NaCaCrCl6 (P-31c, #163) by r²SCAN+U+rVV10 → mean Bader charge (Na) 0.89 e, mean Bader charge (Ca) 1.60 e, mean Bader charge (Cr) 1.68 e, mean Bader charge (Cl) -0.69 e
MnZn2 (I41/amd, #141) by DFT (r2SCAN) → mean Bader basin volume (Mn) 13.0 Å³, mean Bader basin volume (Zn) 14.3 Å³
AsS5F (P1) by r²SCAN+rVV10 → mean Bader basin volume (As) 19.3 Å³, mean Bader basin volume (S) 25.1 Å³, mean Bader basin volume (F) 14.9 Å³
MnPaReO6 (P-31c, #163) by hybrid DFT (HSE06) → calculated least direct gap 1.57 eV
MgMnO4 (C2221, #20) by r²SCAN+U → sunlight absorbed by an opaque piece 80 %, daylight through a 10 nm film 71 %, width of hyperbolic range 0.06 eV, mean interband ε2 from 800 to 2500 nm 2.3
Zr2CSe (R3m) by DFT (r2SCAN) → field gradient Vzz (C) 0.20 ×10²¹ V/m², field gradient's asymmetry (C) 0.00, field gradient Vzz (Se) 6.19 ×10²¹ V/m², field gradient's asymmetry (Se) 0.00
NaInTaCl6 (P-31c, #163) by r²SCAN+rVV10 → field gradient Vzz (Na) 0.28 ×10²¹ V/m², field gradient's asymmetry (Na) 0.25, quadrupole coupling size (Na) 0.706 MHz, highest NQR line (Na) 0.357 MHz, field gradient Vzz (In) -1.25 ×10²¹ V/m², field gradient's asymmetry (In) 0.74
LaAu5 (F-43m, #216) by DFT (r2SCAN) → unscreened plasma energy of free electrons 3.53 eV, lowest plasmon 9.48 eV, plasmonic quality −ε1/ε2 at 633 nm 0.50, sunlight absorbed by an opaque piece 40 %, daylight through a 10 nm film 34 %, mean interband ε2 from 800 to 2500 nm 38
NaTl2AlBr6 (P-3m1, #164) by hybrid DFT (HSE06) → calculated least direct gap 4.35 eV, calculated band gap with spin-orbit coupling 4.26 eV, calculated least direct gap with spin-orbit coupling 4.26 eV
LiRhF6 (R-3, #148) by r²SCAN shifted to the HSE06 gap → calculated onset above band gap 0.07 eV, onset of direct absorption at 10 per μm 2.04 eV, efficiency of an ideal solar cell 0.5 μm thick by direct absorption 11.3 %
Zr10CoSb5 (I422, #97) by DFT (r2SCAN) → shear modulus 60.6 GPa, Young's modulus 155 GPa, Poisson ratio 0.28, density 7.59 g/cm³, hydrostatic bulk modulus 117 GPa, universal anisotropy index 0.35
TlInBr4 (P2/c, #13) by r²SCAN+rVV10 → field gradient Vzz (In) 1.59 ×10²¹ V/m², field gradient's asymmetry (In) 0.29, quadrupole coupling size (In) 29.7 MHz, highest NQR line (In) 4.91 MHz